Computed values

formula	symmetry	functional	vibrational free energy (50 K) [meV/atom]	vibrational free energy (100 K) [meV/atom]	vibrational free energy (200 K) [meV/atom]	vibrational free energy (298 K) [meV/atom]	vibrational free energy (600 K) [meV/atom]	vibrational free energy (1000 K) [meV/atom]
TbMoO4Cl	C2/m	r2SCAN	61	59	45	23	-81	-275
ZnInAsTe	R3m	r2SCAN+rVV10	24	18	-6	-42	-196	-459
magnesium orthotellurate (Mg3TeO6)	R3	r2SCAN	76	76	70	59	-12	-160
Sr2ThH8	Immm	r2SCAN	125	123	116	104	45	-80
YAuAl	Pnma	r2SCAN	28	23	1	-32	-176	-426
Ag2CdGeS4	Pmn2_1	r2SCAN	32	26	3	-30	-174	-424
BiMnVO5	P-1	r2SCAN+U	64	61	50	31	-65	-247
BaCu(SeO3)2	C2/c	r2SCAN	61	58	44	21	-84	-278
Mg6ZrO8	Fm-3m	r2SCAN	69	68	62	49	-26	-181
Tm2Ru2O7	Fd-3m	r2SCAN	65	64	54	38	-50	-222
lithium ethanethiolate (C2H5LiS)	P2_1/c	r2SCAN+rVV10	200	199	192	181	125	12
ruthenium metal (Ru)	P6_3/mmc	r2SCAN	32	30	14	-13	-139	-364